Calculated properties

| Formula | Symmetry | Case | Functional | Remark | Result |
|---|---|---|---|---|---|
| sapphire (Al2O3) | - | Bi at the Al position, net charge +2 e | r²SCAN | - | distance between Bi and its 3 nearest O neighbours 2.02 Å; radial force constant kr between Bi and each of its 3 nearest O neighbours 17.9 eV/Å²; Bi–O distance (4th to 6th nearest O atoms) 2.12 Å; bond-stretching force constant k between Bi and its 4th through 6th closest O atoms 9.8 eV/Å² |
| ferroelectric orthorhombic hafnium(IV) oxide | - | Ta–La complex (Ta(Hf)–La(Hf)), charge +1, spin 1/2, about C1 symmetry, nucleus: Hf with 7 O at 2.03 to 2.28 Å, 4.0 Å from the atom with the most spin | HSE06 | a lower, rearranged state exists; the electron may be partly the host's own; the isotropic part lacks core polarization | ¹⁷⁷Hf Fermi contact hyperfine interaction 13.6 MHz; ¹⁷⁷Hf dipolar HFC A_dip (A∥ = A_iso + 2A_dip) 4.99 MHz |
| PdSi | Pnma | free-standing 1.84 nm thick (001) film, 24 atomic layers, both faces Si-terminated and cut 0.73 Å above the next Pd layer, 300 K, current along [100] | PBEsol + non-self-consistent spin-orbit coupling on rescaled r2SCAN geometries | not checked against measurements | G_ball/W (ΔEF = -0.2 eV) 9.69 G₀/nm; G_ball/W (ΔEF = -0.1 eV) 9.33 G₀/nm; G_ball/W (ΔEF = +0.1 eV) 11.8 G₀/nm; G_ball/W (ΔEF = +0.2 eV) 13.2 G₀/nm |
| H2O* → OH* + H* on acac-precovered Rh(111) (1.9 acac/nm²) | - | 1.57 nm² cell, acac: acetylacetonate | r2SCAN+rVV10//rev-vdW-DF2 | not checked against measurements; the slab's lower magnetic state isn't used | ΔEr (each adsorbed species calculated separately) 0.16 eV |
| zinc monoxide (ZnO) | - | vacancy–Ag complex (V(Zn)–Ag(Zn)), total magnetic moment 0 μB for q = -1 and 1 μB for q = -2 | HSE06 | - | ΔQ in the one-dimensional configuration coordinate diagram (-1/-2) 2.36 amu^½ Å; peak atomic displacement for the -1/-2 charge-state pair 0.25 Å |
| a-InGaZnO (In:Ga:Zn = 3:2:1) | - | O atom (bonded to 2 In, 1 Ga and 1 Zn; 3.33 Å from the defect) at interstitial H (charge -1; as H on metal; nearest metals In at 1.8 Å, Ga at 2.5 Å, Zn at 2.7 Å, In at 3.0 Å and Ga at 3.1 Å) | HSE06 on r2SCAN geometries | such values missed their lab check; a learned potential made the glass; usually not the lowest form at this charge | ¹⁷O C_Q 3.24 MHz |
| dried amorphous SiO2, with strained, exposed Si and 1.4 free OH per nm² | - | C atom (bonded to 2 H and 2 C) of intact adsorbed (3-aminopropyl)triethoxysilane, coverage 0.69 per nm² | r2SCAN on r2SCAN+rVV10 geometries | one small patch, and a learned potential made the glass; the surface is metastable, as it has a lower form | atoms-in-molecules (AIM) charge on C in the ground state 0.06 e; QTAIM charge of C in the presence of the core hole, including the hole's charge -1.04 e; Bader electrons gained by the adsorbate upon core-hole creation (overestimates the charge transfer) 0.09 |
| additional C atom in a-W2C | - | mean of the model structures | r2SCAN on a learned potential's geometries | a learned potential made the glass; too high, as those sites weren't relaxed in DFT | median relative energy of the remaining sites above the ground-state site 2.27 eV |
| a-In-Zn-O (cation ratio In:Zn = 1:1) | - | O atom (neighbours Zn at 1.94 Å (which has 4 O), Zn at 2.04 Å (4 O), In at 2.17 Å (6 O), In at 2.45 Å (4 O); 3.85 Å from the defect) at an O vacancy (charge 0; the missing O was bonded to 1 In and 2 Zn; nearest metals Zn at 1.7 Å, In at 1.8 Å, Zn at 2.3 Å, Zn at 3.4 Å and Zn at 3.5 Å) | LAK ΔSCF on r2SCAN geometries | not checked against measurements; a learned potential made the glass; the structure isn't a minimum in HSE06 | ΔEB(O 1s) with respect to the pristine-film O average -0.43 eV |
| the aqueous cleavage of the Si-Cl bond of Si(SiH3)3-Cl (a cluster model of silicon after a halogen's etch) by HF2⁻ | - | 4 further explicit waters, etchant at 1 mol/L, associative path | r2SCAN-D4/SMD//B3LYP-D4 | this method missed its lab check; rough, as its top isn't a saddle | activation free energy at 25 °C (largest rise from the reactants or any earlier minimum) 25.8 kJ/mol; log10 of the Eyring rate constant per bond (s⁻¹) at 25 °C and 1 M etchant 8.3 |
| N on C's site with added H near the interface of nitrided SiO2 on the polar faces of 4H-SiC | - | 3.8 Å from interface 1 into the 4H-SiC, Si-face (0001) 4H-SiC in contact with nitrided SiO2 | HSE06 | one site in one model; a metastable level; its depth differs with its charge; this method missed its lab check | ε(+2/+1) − E_VBM, 4H-SiC 2.15 eV; ε(+1/0) − E_VBM, 4H-SiC 0.74 eV |
| an α-In2Se3-type monolayer of In2Se2Te (Se-In-Se-In-Te from the bottom) | - | the polar form is the one with its fourfold metal below, in a form with sixfold metals and the middle anion centred (AbCaB), on the polar form's lattice | HSE06 on r2SCAN+rVV10 geometries | not checked against measurements | energy measured from that of the polar configuration 320.85 meV per 5-atom cell |